Task: estimate the r²SCAN with semicore states result for an O atom (bonded to 1 In and 3 Zn at 1.95 to 2.13 Å) in amorphous multicomponent oxide with In, Ga and Zn cations in a mole ratio of 1:1:4 (defect-free, quenched sample 1) (remark: such values missed their lab check; a learned potential made the glass).
Answer: nuclear quadrupole coupling constant C_Q of ¹⁷O -3.15 MHz

Task: estimate the r²SCAN result for an O atom (bonded to 1 In and 2 Zn; 3.62 Å from the defect) at interstitial H (charge +1; as a hydroxyl; nearest metals Zn at 2.5 Å, Ga at 2.5 Å, In at 2.6 Å, Zn at 2.6 Å and In at 2.9 Å) in amorphous-phase InGaZnO4 (remark: such values missed their lab check; a learned potential made the glass; includes a lasting rearrangement of the glass).
Answer: nuclear quadrupole coupling constant C_Q of ¹⁷O 6.25 MHz and quadrupolar asymmetry 0.65

Q: What does r²SCAN give for an O atom (bonded to 1 Ga and 3 Zn; 2.84 Å from the defect) at an O vacancy (charge 0; the missing O was bonded to 2 Ga and 1 Zn; nearest metals Zn at 1.5 Å, Ga at 1.6 Å, Ga at 2.3 Å, Ga at 2.5 Å and Ga at 3.4 Å) in amorphous multicomponent oxide with In, Ga and Zn cations in a mole ratio of 2:1:1 (remark: such values missed their lab check; a learned potential made the glass)?
A: The nuclear quadrupole coupling constant C_Q of ¹⁷O is -2.81 MHz and the quadrupolar asymmetry is 0.51.

Q: What does LAK on r²SCAN geometries give for an O atom (bonded to 4 In; 3.96 Å from the defect) at interstitial H (charge -1; as H on metal; nearest metals In at 1.9 Å, In at 2.1 Å, In at 2.9 Å, In at 3.2 Å and In at 3.7 Å) in amorphous multicomponent oxide with In, Ga and Zn cations in a mole ratio of 3:1:1 (remark: such values missed their lab check; a learned potential made the glass; usually not the lowest form at this charge; includes a lasting rearrangement of the glass)?
A: The nuclear quadrupole coupling constant C_Q of ¹⁷O is 2.71 MHz.

Task: estimate the r²SCAN result for an O atom (bonded to 2 In and 1 Zn; to 3 In and 1 Zn without the defect; 3.00 Å from the defect) at an O vacancy holding one H (charge +1; as H on metal; the missing O was bonded to 3 In and 1 Zn; nearest metals Zn at 1.8 Å, In at 2.1 Å, In at 2.3 Å, In at 2.6 Å and In at 3.4 Å) in a-InZnO (In:Zn = 2:1) (remark: such values missed their lab check; a learned potential made the glass; the sign means little, as η is near 1).
Answer: nuclear quadrupole coupling constant C_Q of ¹⁷O 1.24 MHz and quadrupolar asymmetry 0.94

Q: What does HSE06 on r²SCAN geometries give for an O atom (bonded to 3 In; 3.10 Å from the defect) at an O vacancy (charge 0; the missing O was bonded to 4 In; nearest metals In at 2.0 Å, In at 2.0 Å, In at 2.4 Å, In at 2.7 Å and In at 4.0 Å) in amorphous In2O3 (remark: such values missed their lab check; a learned potential made the glass; it may ionize in a larger cell)?
A: The nuclear quadrupole coupling constant C_Q of ¹⁷O is 4.82 MHz.

Q: What does HSE06 on r²SCAN geometries give for an O atom (bonded to 1 In, 1 Ga and 1 Zn; 3.71 Å from the defect) at interstitial H (charge -1; as H on metal; nearest metals Zn at 1.6 Å, In at 2.1 Å, Ga at 2.7 Å, In at 2.8 Å and In at 3.3 Å) in amorphous multicomponent oxide with In, Ga and Zn cations in a mole ratio of 2:2:1 (remark: such values missed their lab check; a learned potential made the glass; usually not the lowest form at this charge; includes a lasting rearrangement of the glass)?
A: The nuclear quadrupole coupling constant C_Q of ¹⁷O is 6.37 MHz.

Task: estimate the LAK on r²SCAN geometries result for an O atom (bonded to 2 Ga and 1 Zn at 1.82 to 2.01 Å) in amorphous multicomponent oxide with In, Ga and Zn cations in a mole ratio of 1:3:6 (defect-free, quenched sample 3) (remark: such values missed their lab check; a learned potential made the glass).
Answer: nuclear quadrupole coupling constant C_Q of ¹⁷O 4.40 MHz

Task: estimate the r²SCAN result for an O atom (neighbours Ga at 1.82 Å (which has 4 O), Ga at 1.82 Å (4 O), In at 2.21 Å (6 O); 2.55 Å from the defect) at an O vacancy holding one H (charge +1; as H on metal; the missing O was bonded to 1 Ga and 2 Zn; nearest metals Zn at 1.7 Å, Zn at 1.8 Å, Ga at 2.6 Å, Zn at 3.1 Å and Ga at 3.2 Å) in amorphous In-Ga-Zn oxide (In:Ga:Zn = 1:1:2) (remark: such values missed their lab check; a learned potential made the glass; the sign means little, as η is near 1).
Answer: nuclear quadrupole coupling constant C_Q of ¹⁷O 5.28 MHz and quadrupolar asymmetry 0.92

Task: estimate the LAK on r²SCAN geometries result for an O atom (bonded to 3 Ga; 3.95 Å from the defect) at interstitial H (charge -1; as a hydroxyl; nearest metals Zn at 2.6 Å, Zn at 2.6 Å, Zn at 2.6 Å, Zn at 2.7 Å and Zn at 2.7 Å) in a-GaZnO (Ga:Zn = 2:1) (remark: such values missed their lab check; a learned potential made the glass; metals trap two of the electrons, and in HSE06 such forms are almost never as stable as charge +1; includes a lasting rearrangement of the glass).
Answer: nuclear quadrupole coupling constant C_Q of ¹⁷O 4.28 MHz

Task: estimate the LAK on r²SCAN geometries result for an O atom (bonded to 3 In at 2.10 to 2.13 Å) in amorphous multicomponent oxide with In, Ga and Zn cations in a mole ratio of 10:1:1 (defect-free, quenched sample 4) (remark: such values missed their lab check; a learned potential made the glass).
Answer: nuclear quadrupole coupling constant C_Q of ¹⁷O 3.10 MHz

Task: estimate the HSE06 on r²SCAN geometries result for an O atom (bonded to 3 Ga; 3.04 Å from the defect) at interstitial H (charge +1; as a hydroxyl; nearest metals Zn at 2.5 Å, Zn at 2.5 Å, Zn at 2.5 Å, Ga at 3.2 Å and Ga at 3.2 Å) in amorphous multicomponent oxide with In, Ga and Zn cations in a mole ratio of 1:2:1 (remark: such values missed their lab check; a learned potential made the glass).
Answer: nuclear quadrupole coupling constant C_Q of ¹⁷O 5.87 MHz